First-principles data

Formula & System & Functional & Remark & Result \\
\hline
CH3CH(CH3)OH* → CH3CH(CH2)OH* + H* on Mo(110) already carrying 1.8 × 10¹⁴ CH2CHCHCH2/cm² & in-plane cell area 1.12 nm² & harmonic transition-state theory on optB88-vdW//rev-vdW-DF2 & the same calculation in rev-vdW-DF2 missed its lab check on clean surfaces' barriers; the layer has a lower arrangement that the search missed; may be too fast, as any rise to the separated fragments isn't counted & log10 of the forward rate constant in s⁻¹ at 200 °C 6.4; log10 of the forward rate constant in s⁻¹ at 300 °C 7.4; log10 of the forward rate constant in s⁻¹ at 400 °C 8.1 \\
reaction Rh(Me-amd)(CO)2* → Rh(Me-amd)(CO)* + CO* on Rh(111) precovered with 7.6 CO per nm² & 1.57 nm² cell, Me-amd: N,N'-dimethylacetamidinate & harmonic transition-state theory on rev-vdW-DF2 & this method missed its lab check on clean surfaces' barriers; may be too fast, as any rise to the separated fragments isn't counted & log10 of the forward rate constant in s⁻¹ at 200 °C 12.3; log10 of the forward rate constant in s⁻¹ at 300 °C 12.6; log10 of the forward rate constant in s⁻¹ at 400 °C 12.8 \\
reaction Al(CH3CH(CH2)CH3)(iPr-amd)* → Al(iPr-amd)* + CH3CH(CH2)CH3* on Al/Cu-terminated η2-CuAl(001) (axes b < c < a) & iPr-amd: N,N'-diisopropylacetamidinate & harmonic transition-state theory on r2SCAN+rVV10//rev-vdW-DF2 & the same calculation in rev-vdW-DF2 missed its lab check on barriers & log10 of the forward rate constant in s⁻¹ at 200 °C 5.7; log10 of the forward rate constant in s⁻¹ at 300 °C 7.5; log10 of the forward rate constant in s⁻¹ at 400 °C 8.8; log10(k_rev/s⁻¹) at 300 °C, per site at unit coverages 10.8 \\
the reaction Ni(CH3CH(CH3)NCHCHNC(CH3)CH3)(iPr-dad)* → Ni(iPr-dad)* + CH3CH(CH3)NCHCHNC(CH3)CH3* on Ni/Si-terminated NiSi(010) (axes b < a < c) & iPr-dad: 1,4-diisopropyl-1,4-diazabutadiene & harmonic transition-state theory on r2SCAN+rVV10//rev-vdW-DF2 & the same calculation in rev-vdW-DF2 missed its lab check on barriers & log10 of the forward rate constant in s⁻¹ at 200 °C 9.3; log10 of the forward rate constant in s⁻¹ at 300 °C 10.0; log10 of the forward rate constant in s⁻¹ at 400 °C 10.5 \\